Simulation summary

Task: estimate the optPBE-vdW result for Ta2NiRh3 (C2).
Answer: ΔHf -0.40 eV per atom

Task: estimate the OFR2 result for ordered InP0.25As0.75 (R-3m) (remark: doubtful: it includes the strain energy of another functional's geometry).
Answer: ΔHf -0.13 eV per atom

Task: estimate the r²SCAN result for Zn2HfSiO6 (R3).
Answer: ΔHf -2.64 eV per atom

Task: estimate the GGA-PBEsol result for Mg3ZnGe2O8 (R-3m).
Answer: ΔHf -2.24 eV per atom